First-principles data

At the DFT-r2SCAN level, the fcc Cu Σ9 (114)[1-10] symmetrical tilt grain boundary containing Cl (substituting for Cu, 0.92 solute atoms per nm²) (remark: a lower structure may exist) shows a minimum Cl-Cu internuclear distance of 2.61 Å, a Bader charge on the chlorine solute of -0.59 e and an extra boundary-normal displacement of the grains compared with the clean boundary (positive = expansion) of 0.09 Å.